| Crystal | Space group | System | Method | E_surf [J/m^2] |
|---|---|---|---|---|
| Y2Al3Si | R-3m | (02-21) surface | DFT-r2SCAN | 1.32 |